Formula, Space group, Method, D_calc [g/cm^3], Mean nearest-neighbour distance [Å], a-axis lattice constant [Å], Cell length c [Å], Nb-site bond length averaged over the 6 nearest neighbours [Å]
VNbSe2Te2, P-6m2, rev-vdW-DF2, 6.579, 2.654, 3.508, 13.19, 2.619